Crystal & Symmetry & System & Method & Remark & Result & experiment \\
\hline
NbMoSn$_2$S$_8$ & Pmm2 & neutral Nb antisite on the Sn site (Nb$_{Sn}$) (site 2 of 2), 24-atom cell & r2SCAN+rVV10 & - & mean outward shift of the defect site's first shell of neighbours -0.114 Å; largest shift of a host atom 0.174 Å & - \\
K5H3F2 & C2/m & (010) surface, 5.8 Å film & DFT-PBEsol & - & theoretical band gap 2.61 eV & - \\
Y2RuAgC & P4/mmm & N substituting for C, 1 in 6 & DFT-PBEsol & - & density of states within about 0.4 eV of the Fermi level 0.431 states/eV per atom & - \\
Pd2CuSn & Fm-3m & - & DFT-r2SCAN & - & lattice constant a 6.275 Å; density 10.62 g/cm³; mean distance to the nearest neighbour 2.717 Å; mean distance from Pd to its 8 nearest neighbours 2.717 Å & Pd2CuSn (cabriite): density = 10.7 g/cm³ \\
Ba$_2$ZrFeO$_6$ & I4/mmm & - & GAM & - & density of states within about 0.4 eV of the Fermi level 0.194 states/eV per atom; spin polarisation near the Fermi level 75.95 %; largest spin moment on one atom 3.471 μB & - \\
Ga$_2$PAs & P-4m2 & neutral Ga antisite on the As site (Ga$_{As}$), 32-atom cell & DFT-r2SCAN & doubtful: the moment doesn't fit the electron count, so bands are partly filled on this k-mesh & net spin moment of the cell 0.592 μB; largest spin moment on one atom 0.096 μB & - \\
PdSn$_4$ & C2/m & - & rev-vdW-DF2 & - & density of states within about 0.4 eV of the Fermi level 0.444 states/eV per atom & - \\
Pt$_3$Cu$_2$ & P-3m1 & - & SevenNet-0 (machine-learned potential) & - & volume 14.3 Å³/atom & - \\
LaAl$_2$Si$_2$ & P-3m1 & neutral Si monovacancy (V$_{Si}$), 45-atom cell, from the pure elements & PET-OMat-S (machine-learned potential) & - & defect formation energy 1.61 eV & - \\
CrPt$_5$ & Cmmm & (010) slab, 11.7 Å film & DFT-HSE06 & - & density of states within about 0.2 eV of the Fermi level 0.684 states/eV per atom; spin polarisation near the Fermi level 26.84 %; largest spin moment on one atom 3.224 μB & - \\
Be$_4$B & P4/nmm & - & BEEF-vdW & - & theoretical band gap 0.00 eV & - \\
Mg$_2$CdZnSe$_4$ & I-42m & S on the Se site (S$_{Se}$), 1 in 16 & BLYP & doubtful: it includes the strain energy of another functional's geometry & substitution energy -0.20 eV & - \\
RuPd$_5$GeSi$_2$ & Amm2 & - & DFT-PBEsol & - & density of states within about 0.4 eV of the Fermi level 0.479 states/eV per atom & - \\
Pt3Ge2 & Cmcm & Ta substituting for Ge (7-fold site), 1 in 12 & optPBE-vdW & doubtful: it includes the strain energy of another functional's geometry & substitution energy 0.26 eV & - \\
BiSb5Se6Te3 & P1 & neutral Sb-on-Te antisite (next to 2 Bi and 4 Sb), 30-atom cell & DFT (LDA) & - & theoretical widest gap near the Fermi level 0.397 eV; theoretical gap between filled and empty levels 0.000 eV & - \\
ZrNi$_2$Si$_2$ & I4/mmm & Al on the Ni site (Al$_{Ni}$), 1 in 10 & DFT-r2SCAN & - & lattice constant a 3.737 Å; lattice constant c 9.838 Å; mean distance from the doped site to its 4 nearest neighbours 2.413 Å; change in volume per atom 1.337 % & - \\
B19 MoPt & - & (110) slab, 7.0 Å film & DFT (LDA) & - & density of states within about 0.2 eV of the Fermi level 1.106 states/eV per atom & - \\
BaLaAl2Ge2 & P-3m1 & (11-20) surface, 6.4 Å film & DFT-PBEsol & - & density of states within about 0.2 eV of the Fermi level 0.677 states/eV per atom & - \\
Sc$_6$PtTe$_2$ & P31m & neutral N at an interstitial site (N$_{i}$), 27-atom cell & DFT-HSE06 & - & density of states within about 0.4 eV of the Fermi level 0.664 states/eV per atom & - \\
NbB2 & P63/mmc & - & DFT (LDA) & doubtful: it includes the strain energy of another functional's geometry & energy of formation -0.68 eV/atom & NbB2 (P6/mmm): formation enthalpy = -60 kcal/mol (298 K) \\
Ta2Ti6Si5Ge3 & Pm & - & DFT-PBEsol & - & density of states within about 0.4 eV of the Fermi level 0.608 states/eV per atom & - \\
ScAu$_8$Ga$_2$ & C2/m & (001) slab, 13.0 Å film & DFT-r2SCAN & - & density of states within about 0.2 eV of the Fermi level 0.326 states/eV per atom & - \\
YAg5 & F-43m & neutral Y-on-Ag antisite (6-fold site), 24-atom cell, Ag-rich & DFT-r2SCAN & - & defect formation energy 1.39 eV & - \\
Ti$_2$RhC & R-3m & (11-20) slab, 8.9 Å film & HSE12 & - & work function 3.45 eV & - \\
InSb & P4$_2$/mnm & - & DFT-HSE06 & - & theoretical smallest direct gap 0.331 eV & InSb (zincblende, F-43m): band gap = 0.18 eV (298 K) \\
BaLaZnNbO$_6$ & P1 & neutral O monovacancy (V$_{O}$) (site 1 of 6), 40-atom cell, from the pure elements & DFT-HSE06 & - & defect formation energy 5.28 eV & - \\
Cr$_5$Al & Cmmm & (100) slab, 8.2 Å film & N12 & doubtful: it includes the strain energy of another functional's geometry & surface energy 3.01 J/m2 & - \\
Pt$_5$Ag$_3$ & Amm2 & - & DFT-HSE06 & doubtful: it includes the strain energy of another functional's geometry & energy of formation -0.04 eV/atom & - \\
RuCu$_4$Al$_{10}$ & I4/mmm & Ge on the Al site (Ge$_{Al}$) (site 1 of 3), 1 in 20 & vdW-DF2 & doubtful: it includes the strain energy of another functional's geometry & substitution energy 0.89 eV & - \\
RbMgAgTe$_2$ & I-4m2 & (100) slab, 13.4 Å film & DFT-HSE06 & doubtful: the cells may differ in a second way, such as a distortion that only some of them made, so their differences needn't come from the stated change & surface energy 0.29 J/m2 & - \\
FeCo$_4$Pt & P6/mmm & - & DFT-PBEsol & - & net moment 1.62 μB/atom & - \\
Mg$_2$Y & I4$_1$/amd & (001) slab, 6.9 Å film & DFT (LDA) & - & density of states within about 0.2 eV of the Fermi level 1.002 states/eV per atom & - \\